* 3R-gallium monoselenide, 2D slab, number of layers: 1: r2SCAN+D3(BJ) cleavage energy E_cl 0.26 J m⁻²